| crystal | space group | case | method | remark | result |
|---|---|---|---|---|---|
| RbEu(SO4)2 | C2/c | at 600 K | r2SCAN meta-GGA | - | lattice thermal conductivity (a) 0.46 W/(m K); lattice thermal conductivity (b) 0.97 W/(m K); lattice thermal conductivity (c) 0.91 W/(m K) |
| columbite CoNb2O6 | - | at T = 600 K | r2SCAN+U | - | frequency below which heat is carried in 100 nm grains (50%) 81 cm-1; frequency below which heat is carried in 100 nm grains (90%) 261 cm-1 |
| SrAlTaO5 | C2/c | - | HSE06 hybrid DFT | - | electronic permittivity 3.48; refractive index 1.87; birefringence 0.053; reflectance below the gap 0.091; electronic polarisability 11.5 Å³ per formula unit |
| PtSnSe4 | No. 12 | holes | r2SCAN + SOC | The undoped crystal's own electrons and holes change the coefficient by 10 μV/K or more up to 10¹⁹ per cm³ at 900 K, and the second set's often at heavier doping and lower temperature too. Those values hang on the gap, and on giving electrons and holes the same relaxation time. r2SCAN usually makes a gap too narrow. HSE06 gives these bands a gap of 0.99 eV | highest power factor over relaxation time (with a coefficient of at least 100 microvolt per K, 600 K) 10 ×10¹⁰ W/(m K² s) |
| YMgAl | No. 189 | holes | r2SCAN + SOC | The undoped crystal's own electrons and holes change the coefficient by 10 μV/K or more up to 10²¹ per cm³ at 300 K, up to 10²¹ at 600 K and up to 10²¹ at 900 K, and the second set's often at heavier doping and lower temperature too. Those values, of which some even have their sign reversed, hang on the overlap, and on giving electrons and holes the same relaxation time. r2SCAN can close a real gap. HSE06 gives these bands no gap | Seebeck coefficient at 300 K (doping 1e+18 per cm³) -17 μV/K; Seebeck coefficient at 300 K (doping 1e+19 per cm³) -17 μV/K; Seebeck coefficient at 300 K (doping 1e+20 per cm³) -16 μV/K; Seebeck coefficient at 300 K (doping 1e+21 per cm³) 18 μV/K |
| LaAsP4 | No. 11 | - | r2SCAN meta-GGA | - | mean phonon frequency 239 cm-1; Debye temperature of the mean phonon frequency 458 K; widest phonon gap 64 cm-1; zero point energy 44.4 meV/atom; isochoric specific heat at 298 K 0.387 J/(g K) |
| Ba3FeUS6 | No. 167 | at T = 300 K | r2SCAN+rVV10 | - | lattice thermal conductivity 1.6 W/(m K); isotopically pure lattice thermal conductivity 1.6 W/(m K); lattice thermal conductivity in 100 nm grains 1.1 W/(m K); lattice thermal diffusivity 1.0 mm²/s; isochoric heat capacity 1.53 MJ/(m³ K); heat capacity weighted anharmonic linewidth percent of frequency 3.4 |
| CuHg2BS4 | No. 82 | at T = 300 K | r2SCAN meta-GGA | - | median free path (heat carriers) 22 nm; median speed (heat carriers) 1.7 km/s; median lifetime (heat carriers) 9.9 ps |
| B-Ta2O5 | - | conduction electrons | HSE06 + SOC | - | highest power factor over relaxation time (300 K) 19 ×10¹⁰ W/(m K² s); highest power factor over relaxation time (600 K) 31 ×10¹⁰ W/(m K² s); highest power factor over relaxation time (900 K) 37 ×10¹⁰ W/(m K² s) |
| Cu3TaTeSe3 | No. 160 | - | r2SCAN meta-GGA | signs depend on the cell's orientation | second-harmonic coefficient (d33) 19.0 pm/V; second-harmonic coefficient (d31) -10.7 pm/V; second-harmonic coefficient (d22) -3.27 pm/V |
| Cu2CrS4 | No. 121 | holes | r2SCAN + SOC | The undoped crystal's own electrons and holes change the coefficient by 10 μV/K or more up to 10¹⁹ per cm³ at 600 K and up to 10²⁰ at 900 K, and the second set's often at heavier doping and lower temperature too. Those values hang on the gap, and on giving electrons and holes the same relaxation time. r2SCAN usually makes a gap too narrow. HSE06 gives these bands a gap of 1.15 eV | Seebeck coefficient at 900 K (doping 1e+18 per cm³) 190 μV/K; Seebeck coefficient at 900 K (doping 1e+19 per cm³) 207 μV/K; Seebeck coefficient at 900 K (doping 1e+20 per cm³) 267 μV/K; Seebeck coefficient at 900 K (doping 1e+21 per cm³) 146 μV/K |
| GeP2 | No. 55 | at T = 300 K | r2SCAN+rVV10 | - | frequency below which heat is carried in 100 nm grains (50%) 97 cm-1; frequency below which heat is carried in 100 nm grains (90%) 197 cm-1 |
| AlSiS | No. 166 | conduction electrons | r2SCAN + SOC | The undoped crystal's own electrons and holes change the coefficient by 10 μV/K or more up to 10¹⁸ per cm³ at 900 K, and the second set's often at heavier doping and lower temperature too. Those values hang on the gap, and on giving electrons and holes the same relaxation time. r2SCAN usually makes a gap too narrow. HSE06 gives these bands a gap of 1.47 eV | Seebeck coefficient at 900 K (doping 1e+18 per cm³) -636 μV/K; Seebeck coefficient at 900 K (doping 1e+19 per cm³) -485 μV/K; Seebeck coefficient at 900 K (doping 1e+20 per cm³) -290 μV/K; Seebeck coefficient at 900 K (doping 1e+21 per cm³) -117 μV/K |
| ZnSnTeO6 | No. 150 | holes | HSE06 + SOC | - | Seebeck coefficient at 300 K (doping 1e+18 per cm³) 709 μV/K; Seebeck coefficient at 300 K (doping 1e+19 per cm³) 512 μV/K; Seebeck coefficient at 300 K (doping 1e+20 per cm³) 321 μV/K; Seebeck coefficient at 300 K (doping 1e+21 per cm³) 158 μV/K |
| Ba(N3)Cl | P21/m | holes | r2SCAN + SOC | The holes are so heavy that they may hop rather than move in bands, which the calculation assumes | Seebeck coefficient at 900 K (doping 1e+18 per cm³) 858 μV/K; Seebeck coefficient at 900 K (doping 1e+19 per cm³) 659 μV/K; Seebeck coefficient at 900 K (doping 1e+20 per cm³) 461 μV/K; Seebeck coefficient at 900 K (doping 1e+21 per cm³) 261 μV/K |
| Ba5In4Te4S7 | No. 44 | - | r2SCAN+rVV10 and r2SCAN | - | elastic constant (C44) 9.2 GPa; elastic constant (C55) 18.9 GPa; elastic constant (C66) 24.4 GPa |
| LaMnF5 | C2/c | - | r2SCAN+U | - | mean on site force constant (La) 228 N/m; mean on site force constant (Mn) 169 N/m; mean on site force constant (F) 82 N/m |
| Nb2Ru3Ge2 | No. 160 | - | r2SCAN + SOC | The undoped crystal's own electrons and holes change the coefficient by 10 μV/K or more up to 10¹⁸ per cm³ at 300 K, up to 10¹⁹ at 600 K and up to 10²⁰ at 900 K, and the second set's often at heavier doping and lower temperature too. Those values, of which some even have their sign reversed, hang on the gap, and on giving electrons and holes the same relaxation time. HSE06 gives these bands a gap of 0.69 eV | undoped carriers of each sign (300 K) 1.6e+17 per cm³; undoped carriers of each sign (600 K) 6e+18 per cm³; undoped carriers of each sign (900 K) 2.8e+19 per cm³ |
| HfZrRh2Sb2 | No. 160 | - | r2SCAN meta-GGA | - | largest Pockels coefficient 0.28 pm/V; largest n3r 16.3 pm/V; largest n3r over the permittivity along the field 0.77 pm/V |
| Sr2PdAu3Al4 | No. 115 | - | PBEsol + SOC | - | resistivity at 300 K (a) 24 μΩ cm; resistivity at 300 K (c) 62 μΩ cm |
| LaBiO4 | C2/c | - | r2SCAN meta-GGA | - | electronic permittivity 5.04; ionic permittivity 12.3; refractive index 2.25; birefringence 0.171; reflectance below the gap 0.147; electronic polarisability 12.2 Å³ per formula unit |
| Tl4SiS4 | No. 9 | - | r2SCAN+rVV10 | - | mean phonon frequency (Tl) 45 cm-1; mean phonon frequency (Si) 381 cm-1; mean phonon frequency (S) 209 cm-1 |
| RuSbP | No. 31 | holes | HSE06 + SOC | - | Seebeck coefficient at 600 K (doping 1e+18 per cm³) 548 μV/K; Seebeck coefficient at 600 K (doping 1e+19 per cm³) 417 μV/K; Seebeck coefficient at 600 K (doping 1e+20 per cm³) 233 μV/K; Seebeck coefficient at 600 K (doping 1e+21 per cm³) 117 μV/K |
| RuSbO4 | I41md | - | r2SCAN meta-GGA | - | energy above hull 0.0 meV/atom; cohesive energy 4.72 eV/atom; density 7.04 g/cm³; formation energy with spin-orbit coupling -1.348 eV/atom |